Simulation summary

B(OH)<sub>2</sub>-OSi(OH)<sub>3</sub> + OH⁻ reaction in water (B–O cleavage, borosilicate glass cluster model), microsolvated by 4 extra waters, 1 mol/L etchant, associative route by PBE0-D3(BJ)/SMD//B3LYP-D4 (remark: this method missed its lab check) → Gibbs free energy of association of the separated reactants into the reactant complex at 25 °C -30.5 kJ mol⁻¹, ΔG at 25 °C from the separated reactants to the first transition state (B–O bond formation with hydrogen transfer) 7.7 kJ mol⁻¹, relative Gibbs energy of the intermediate adduct (25 °C, separated reactants taken as zero) -31.1 kJ mol⁻¹, ΔG‡(TS2) with respect to the separated reactants for B–O bond scission at 25 °C 10.9 kJ mol⁻¹, ΔG of the product complex vs. separated reactants (25 °C) -26.9 kJ mol⁻¹
initially bare amorphous InGaZnO<sub>4</sub>, with O replaced by 2 F at 7.7 per nm², recoil ejection of ZnF from the surface, kick along the outward normal to the group ZnF as a whole with ligands that it shared with its neighbours, which has 1 Zn-O, 3 Zn-F and 1 F-Ga bonds to the surface and whose Zn lies 1.01 Å below the highest atom, 1.16 nm² cell at 0 K by r2SCAN (remark: not checked against measurements; a learned potential made the glass) → frozen-geometry removal energy E<sub>rem</sub> of neutral ZnF 8.88 eV
SiMe3(NMe2) adsorbed on α-quartz SiO2(10-10) with 7.6 vicinal silanols per nm², molecularly adsorbed at 0.76 per nm² by r2SCAN+rVV10 (remark: at best metastable, as a reacted form is lower in r2SCAN+rVV10) → adsorbate charge state from Bader charge analysis (net charge, electron gain negative) 0.15 e, adsorption-induced vacuum level shift -0.86 eV
dissociation of adsorbed H<sub>2</sub>O<sub>2</sub> into adsorbed OOH and H on CH<sub>2</sub>CHCH<sub>2</sub>-precovered Ir(111) (2.9 CH<sub>2</sub>CHCH<sub>2</sub> per nm²), simulation cell of 1.03 nm² in the surface plane by rev-vdW-DF2 → oxygen-hydrogen distance in the activated complex (bond being broken) 1.36 Å, magnitude of the TS imaginary frequency with the slab atoms held fixed 1032 1/cm, net charge on the adsorbate at the saddle point (Bader partitioning) -0.26 e, change in forward activation energy on including zero-point energy -0.17 eV
reaction Ta(Cp)* → Ta* + (Cp)* on Si-terminated TaSi2(10-12) precovered with 15.7 Si per nm², simulation cell of 1.53 nm² in the surface plane by rev-vdW-DF2 (remark: this method puts whole depositions too far uphill; the surface itself rearranges; the layer rearranges into a lower form than its reference; an adsorbed state may be short-lived; the layer has a lower arrangement that the search missed; the layer is metastable) → reaction energy with each species adsorbed separately 1.19 eV
clean (110) surface of GaAs, C atom (bonded to 3 C) of intact adsorbed Pt(MeCp)Me3, at a coverage of 0.74/nm² by PBEsol ΔSCF on r2SCAN+rVV10 geometries (remark: its lab check passed, but had no case like this; partly dissociated, with a bond stretched by over 18%) → C 1s BE (vs. E<sub>vac</sub> of the adsorbate-free surface, one-point calibration to experiment) 289.30 eV
amorphous oxide with a metal composition of In:Ga:Zn = 5:1:3, O atom (bonded to 3 In and 1 Zn; 2.99 Å from the defect) at an O vacancy (charge +2; the missing O was bonded to 2 In and 2 Zn; nearest metals In at 2.1 Å, Zn at 2.4 Å, In at 2.5 Å, Zn at 2.7 Å and Zn at 2.9 Å) by HSE06 on r2SCAN geometries (remark: such values missed their lab check; a learned potential made the glass; includes a lasting rearrangement of the glass) → C_Q(¹⁷O) -1.96 MHz
Si0.5Ge0.5(100)-(2×1), with one Cl on each dimer atom, etch step (*Ge)(*Si)SiCl2 + Cl2(g) → (*Ge)SiCl3 + *SiCl (Cl2 breaking the Si-Si back bond; once the site has reacted with 1 Cl2), 1.22 nm² cell by rev-vdW-DF2//r2SCAN+rVV10 (remark: not checked against measurements; includes the strain of a crowded layer; one random arrangement of the alloy) → adsorption energy of the reactant in the initial state, negative when bound -0.18 eV, ΔE<sub>rxn</sub> (separated reactants → product) -2.49 eV
ZrSSe/HfSe<sub>2</sub> heterobilayer (top/bottom) in AbC/BaC stacking, upper layer S-Zr-Se bottom to top, sites labeled bottom to top, uppercase for anions and lowercase for cations, strained to the same lattice parameter by HSE06 on r2SCAN+rVV10 geometries (remark: not checked against measurements) → valence-band maximum (VBM) at Γ vs. vacuum above the slab -6.167 eV, VBM weight on layer 1 from the bottom 99 %, VBM weight on layer 2 from the bottom 1 %, conduction band minimum at M relative to the top vacuum level -5.016 eV, layer-projected weight of the conduction band minimum (CBM) on layer 1 from the bottom 0.00 %, layer-projected weight of the conduction band minimum (CBM) on layer 2 from the bottom 100 %
hexagonal La<sub>2</sub>O<sub>3</sub> in P-3m1, Si replacing La, charge 0, spin 1/2, about Cs symmetry, nucleus: La with 7 O at 2.39 to 2.85 Å, with the most spin, mean of 2 alike by HSE06 (remark: hardly checked against measurements for such a metal; this charge is never the stable one; probably depends on the cell's size; the orbital term is left out, and may be large; the isotropic part lacks core polarization) → smallest-magnitude principal value of the ¹³⁹La hyperfine tensor 21.4 MHz, intermediate-magnitude principal value of the HFC tensor A(¹³⁹La) 22.6 MHz, principal ¹³⁹La hyperfine coupling of largest magnitude 53.4 MHz
amorphous In-Ga-O with In:Ga = 1:1, In atom (bonded to 5 O; 3.94 Å from the defect) at an O vacancy holding one H (charge -1; as H on metal; the missing O was bonded to 1 In and 2 Ga; nearest metals Ga at 1.6 Å, Ga at 1.6 Å, In at 2.3 Å, In at 3.4 Å and Ga at 3.6 Å) by HSE06 on r2SCAN geometries (remark: such values missed their lab check, which had only other elements; a learned potential made the glass; metals trap two of the electrons, and in HSE06 such forms are almost never as stable as charge +1) → QCC C_Q for In-115 -329 MHz
O interstitial in amorphous In-Ga-Zn-O (In:Ga:Zn = 1:1:2), where the defect of charge 0 is a peroxide species, each O coordinated to Ga and Zn, the first at 1.93 and 2.04 Å, the second at 1.89 and 1.97 Å, respectively by HSE06 (relaxed in HSE06) (remark: a learned potential made the glass; not checked against measurements, and a related check on crystals missed; one site in one model; includes a lasting rearrangement of the glass) → E<sub>CBM</sub> - E(0/-) 1.19 eV, E(0/2-) - E<sub>VBM</sub> 1.07 eV, E(0/-) - E<sub>VBM</sub> 1.27 eV
porous organosilicate glass (SiCOH) with two methyl groups to three Si (modelled as Si27C18O45H54), reaction Si-CH3 + CH3OH → Si-OCH3 + CH4 of one molecule with one Si-CH3 bond, at one 1.84 Å bond picked as typical, with the attacked Si bonded to 3 O and 1 C, and the leaving C to 3 H and 1 Si at angles of 111°, 111° and 111° to the bond by r2SCAN+rVV10 (remark: barely checked against measurements; the glass is a bond-switching model; probably about 0.2 eV too low, to judge by coupled cluster on molecules) → TS energy (relative to the isolated molecule and bare glass) 1.63 eV, barrier to reaction from the molecule's energetically most favourable state beside the bond 2.12 eV
atomic H adsorbed on Si-terminated MnP-type RhSi(011) (axes b < a < c) precovered with 15.2 Si per nm², simulation cell of 1.58 nm² in the surface plane by rev-vdW-DF2 → sum of net atomic Bader charges over the adsorbate -0.62 e, ΔΦ<sub>ads</sub> 0.01 eV, highest-frequency harmonic mode of the adsorbate 2033 1/cm
Ga<sub>2</sub>O<sub>3</sub> with an amorphous structure, O atom (bonded to 3 Ga; 2.76 Å from the defect) at an O vacancy holding one H (charge -1; as H on metal; the missing O was bonded to 3 Ga; nearest metals Ga at 1.7 Å, Ga at 1.9 Å, Ga at 2.1 Å, Ga at 3.1 Å and Ga at 3.3 Å) by HSE06 on r2SCAN geometries (remark: such values missed their lab check; a learned potential made the glass; metals trap two of the electrons; includes a lasting rearrangement of the glass) → C_Q(¹⁷O) 4.56 MHz
anatase (TiO<sub>2</sub>), migration of the Ar interstitial, path: the lowest for long-range travel, charge 0 by PBEsol (remark: a rival form or path lies close; not checked against measurements) → migration volume (positive if pressure raises the barrier) 6.6 Å3, strain derivative of the migration barrier for biaxial strain in the (001) plane (tensile positive) 22 meV/%, (∂E<sub>m</sub>/∂ε)_min over orientations, uniaxial stress along [100], tension positive -115 meV/%, upper limit over orientations of the slope of hopping barrier versus tensile strain, uniaxial loading along [100] 133 meV/%
amorphous oxide with a metal composition of In:Ga:Zn = 3:1:1, O atom (bonded to 2 In and 1 Ga; 3.62 Å from the defect) at an O vacancy with one H 3.6 Å away (charge -1; as H on metal; the missing O was bonded to 2 In and 1 Zn; the metals nearest to the vacant site are In at 1.6 Å, In at 2.1 Å, In at 2.2 Å, Zn at 2.6 Å and Zn at 3.1 Å) by LAK on r2SCAN geometries (remark: such values missed their lab check; a learned potential made the glass; it may ionize in a larger cell; metals trap two of the electrons, and in HSE06 such forms are almost never as stable as charge +1) → C_Q(¹⁷O) 3.94 MHz
homogeneous gas-phase protolytic reaction between WBr4I and HI producing WBr3I2 and HBr by ωB97X-D3(BJ) → interatomic distance R(W-I) of the newly created bond in the first product 2.57 Å, Mayer's bond order for the new tungsten-iodine bond in the first-listed product 1.25, Hirshfeld charge of W in the first product 0.32 e, r_H–Br (new bond in product 2) 1.42 Å, Mayer bond index for the H-Br bond formed in the second product 0.99
the gas-phase protolysis Si(NH2)(OCH3)3 + NH3 → Si(NH2)2(OCH3)2 + CH3OH by transition-state theory with Eckart tunneling on CCSD(T)//ωB97X-D3(BJ) (remark: the same calculation in ωB97M-V missed its lab check on rates) → decadic logarithm of the reaction rate constant in cm³ per molecule per second at 100 °C in the high-pressure limit -30.9, decadic logarithm of the reaction rate constant in cm³ per molecule per second at 200 °C in the high-pressure limit -27.5, decadic logarithm of the reaction rate constant in cm³ per molecule per second at 300 °C in the high-pressure limit -25.2, decadic logarithm of the reaction rate constant in cm³ per molecule per second at 400 °C in the high-pressure limit -23.6
InMe3 adsorbed on AlN(10-10), with one NH2 on each top Al and one H on each top N, molecularly adsorbed at 1.08 per nm² by RPBE-D3//r2SCAN+rVV10 (remark: not checked against measurements) → adsorption energy, negative when adsorption is favourable -0.90 eV
MgF<sub>2</sub> (bulk) in P42/mnm, etch reaction MgF2(s) + H2O(g) → MgF(OH)(g) + HF(g) by RPBE//r2SCAN+rVV10 (remark: only r2SCAN+rVV10 has a lab check's verdict) → overall reaction energy, normalized per atom removed 3.74 eV
diamond cubic Si in Fd-3m, Ge on Si's site next to Se on Si's site, net spin 0 μB at charge +2 and 1 μB at charge +1 by r2SCAN (remark: such values missed their lab check) → E<sub>rel</sub> (q = +2, from the q = +1 geometry) 0.03 eV, Huang–Rhys factor for lattice relaxation after the charge-state change +1 → +2, evaluated in charge state +2 0.82, effective mode energy in charge state +2, one-dimensional +2/+1 configuration coordinate 32 meV, E<sub>rel</sub> (q = +1, from the q = +2 geometry) 0.03 eV, Huang–Rhys factor for lattice relaxation after the charge-state change +2 → +1, evaluated in charge state +1 0.81, effective mode energy in charge state +1, one-dimensional +2/+1 configuration coordinate 32 meV
adsorbed CH<sub>2</sub>CH<sub>2</sub>I on Ru(0001) with preadsorbed PF<sub>3</sub> at 2.9 per nm², simulation cell of 1.02 nm² in the surface plane by r2SCAN+rVV10//rev-vdW-DF2 (remark: the same calculation in rev-vdW-DF2 missed its lab check on clean surfaces; an adsorbed state may be short-lived) → E<sub>form</sub> (ref. CH<sub>4</sub>(g), HI(g), H<sub>2</sub>(g)) 0.11 eV
NiSi<sub>2</sub> in Fm-3m, Al replacing Ni by RPBE on r2SCAN geometries (remark: not checked against measurements) → defect formation energy of dissolved Al, chemical potentials fixed by bulk Al and bulk Ni 2.60 eV
the aqueous cleavage of the Si-C bond of Si(OH)3-CH3 (a cluster model of a low-k organosilicate) by acid hydrolysis with H3O⁺, 1 further explicit water, etchant at 1 mol/L, dissociative path by DLPNO-CCSD(T)/CBS//B3LYP-D4 plus ωB97M-V/SMD solvation (remark: this method missed its lab check; in ωB97M-V/SMD it lies below a neighboring minimum, so is no barrier from that side; with so few waters the separated reactants lie too high, so the etchant seems too reactive) → G(TS2) − G(separated reactants) for H transfer at 25 °C 135.3 kJ mol⁻¹
amorphous In-Ga-O with In:Ga = 2:1, O atom (bonded to 2 In and 1 Ga at 1.78 to 2.14 Å), defect-free, melt-quenched sample 8 by r2SCAN with semicore states (remark: such values missed their lab check; a learned potential made the glass) → C_Q(¹⁷O) 5.28 MHz
splitting of surface-bound CH<sub>3</sub>CH(CH<sub>3</sub>)OH into surface-bound CH<sub>3</sub>CH(CH<sub>3</sub>)O and H on the rhodium (111) surface already carrying 1.9 ethylcyclopentadienyl ligands per square nanometer, simulation cell of 1.57 nm² in the surface plane by optB88-vdW//rev-vdW-DF2 (remark: the same calculation in rev-vdW-DF2 missed its lab check on clean surfaces' barriers) → barrier height from the adsorbed reactant to the transition state 0.67 eV
amorphous oxide with a metal composition of In:Ga:Zn = 1:4:1, O atom (bonded to 3 Ga at 1.86 to 1.87 Å), defect-free, melt-quenched sample 5 by LAK on r2SCAN geometries (remark: such values missed their lab check; a learned potential made the glass) → C_Q(¹⁷O) 5.57 MHz
fluorinated α-phase Al<sub>2</sub>O<sub>3</sub>(0001) with 10.2 F per square nanometre, ligand transfer F* + HI → I* + HF, which hands I to a top Al atom (originally bonded to 2 O and 2 F), lateral cell area of 1.37 nm² by r2SCAN+rVV10 (remark: the starting site has a lower form) → iodine-aluminum distance in the transition-state geometry, for the bond that forms 2.69 Å, hydrogen-fluorine distance in the transition-state geometry, for the bond that forms 1.13 Å, r(H-I) at the TS, bond broken 1.94 Å, r(F-Al) at the TS, bond broken 1.83 Å, lower bound on the imaginary-mode wavenumber of the transition state 258 1/cm
the reaction Mo(NH3)(CO)5* → Mo(CO)5* + NH3* on Mo/N-terminated β-Mo2N(001) by r2SCAN+rVV10//rev-vdW-DF2 (remark: the same calculation in rev-vdW-DF2 missed its lab check; only an estimate, as no saddle converged; further bonds break past the saddle) → barrier height from the adsorbed reactant to the transition state 1.10 eV
regular Si-Si bond + N, near the SiO<sub>2</sub>/Si<sub>0.5</sub>Ge<sub>0.5</sub>(001) interface (Si<sub>0.5</sub>Ge<sub>0.5</sub> strained to Si), depth in Si<sub>0.5</sub>Ge<sub>0.5</sub> = 1.6 Å, relative to interface 1 by TASK (remark: one site in one model; a metastable level in HSE06; the defect moves or rebonds away from this site; its rebonding leaves an atom further out short of a bond; the same calculation in HSE06 missed its lab check) → E(+1/0) − E<sub>V</sub>, with E<sub>V</sub> of Si<sub>0.5</sub>Ge<sub>0.5</sub> 0.32 eV
Ge, defect pair of Sn on a lattice site and Li at an interstitial site, at the measured lattice, charge +1, C2v symmetry, local vibrational mode: the highest of 3 by r2SCAN → fraction of the mode's kinetic energy localized on the defect's Li atom 0.84, fraction of the mode's kinetic energy on a Ge atom 2.53 Å from the defect's Li atom (larger fraction of 2 such atoms) 0.05, fraction of the mode's kinetic energy on a Ge atom 2.56 Å from the defect's Li atom 0.03, lower of the kinetic energy distribution (KED) fractions for the 2 germanium atoms 2.53 Å from the defect's lithium 0.03, angular deviation from ⟨100⟩ of the motion of the lithium atom in the defect 7 degrees